First-principles data

GGA-PBEsol run on defect chalcopyrite CdGa2Te4 (space group I-4), temperature: 300 finished: lattice thermal conductivity in its best direction at 300 K by the Boltzmann equation in PBEsol = 3.06 W/(m K), mean lattice thermal conductivity with one isotope of each element at 300 K by the Boltzmann equation in PBEsol = 2.80 W/(m K), share of the heat-carrying phonons' scattering that is by four-phonon collisions at 300 K by the Boltzmann equation in PBEsol = 11.5 %, free path beyond which half of the heat is carried at 300 K by the Boltzmann equation in PBEsol = 59.3 nm, lattice thermal conductivity along a at 300 K by the Boltzmann equation in PBEsol = 2.61 W/(m K), lattice thermal conductivity along b at 300 K by the Boltzmann equation in PBEsol = 2.61 W/(m K)
r2SCAN meta-GGA run on tetragonal Li2SrSiSe4 (space group I-42m, tetragonal) finished: density = 3.90 g/cm³, energy above competing phases = -22 meV/atom, cohesive energy = 3.86 eV/atom
r2SCAN+rVV10 run on orthorhombic Ag2SnTe2Se (space group Cmc2_1, orthorhombic) finished: density = 5.96 g/cm³, energy above competing phases = 56 meV/atom, cohesive energy = 3.05 eV/atom
r2SCAN meta-GGA run on tetragonal scandium copper silicide ScCu2Si2 (space group I4/mmm, tetragonal) finished: bulk modulus = 132 GPa
HSE06 hybrid DFT run on Ag2In2TeS3 (space group C2) finished: calculated least direct gap = 1.30 eV
r2SCAN meta-GGA run on FeB-type YPt finished: density = 10.69 g/cm³, energy above competing phases = -95 meV/atom, cohesive energy = 6.25 eV/atom, states at Fermi level = 0.57 per eV per atom
r2SCAN meta-GGA run on orthorhombic Ag-Zn-Al compound Ag2ZnAl (space group Pmm2, orthorhombic) finished: volume = 16.1 Å³/atom
r2SCAN+rVV10 run on tetragonal rubidium cadmium phosphide RbCd4P3 (space group P4/mmm, tetragonal) finished: shear modulus = 16 GPa, Young's modulus = 42 GPa
r2SCAN meta-GGA run on monoclinic LaSbO4 (space group P2_1/c, monoclinic), (0 0 1) surface plane finished: surface energy = 1.19 J/m2
r2SCAN+rVV10 run on monoclinic Zn3SeS2 (space group Cc, monoclinic) finished: energy of formation = -0.92 eV/atom
DD-r2SCANH with spin-orbit coupling run on Mg3SeS2 (space group P-3m1) finished: calculated band gap = 3.61 eV
r2SCAN+rVV10 run on rhombohedral ordered Sn0.125Ge0.875Te (space group R3m, rhombohedral), (01-12) surface plane finished: surface energy = 0.39 J/m2
HSE06 hybrid DFT run on HfTeO5 (space group C2/c) finished: net moment = 0.00 μB/atom
r2SCAN's bands fitted to HSE06's (with spin-orbit coupling) run on tetragonal Al4SnSb2Se (space group I-42m, tetragonal) finished: band gap of the bands used, in HSE06 with spin-orbit coupling = 1.40 eV
r2SCAN meta-GGA run on Ba3Au4Sn4 (space group Immm) finished: volume = 29.5 Å³/atom
r2SCAN meta-GGA run on tetragonal Ga2GeO5 (space group I4_1/amd, tetragonal) finished: volume = 11.6 Å³/atom